compound	system	functional	remark	electric quadrupole coupling constant C_Q of the O-17 nucleus [MHz]	asymmetry parameter of the nuclear quadrupole interaction
low-density amorphous structure of InGaZnO4 at 5.53 grams per cubic centimetre	O atom (bonded to 1 In, 1 Ga and 1 Zn; 2.56 Å from the defect) at an O vacancy holding two H (charge +2; as one H on metal and a hydroxyl; the missing O was bonded to 1 In and 2 Ga; nearest metals Ga at 1.7 Å, In at 2.2 Å, Ga at 2.5 Å, Zn at 3.0 Å and Ga at 3.5 Å)	r²SCAN	such values missed their lab check; a learned potential made the glass	4.25	0.09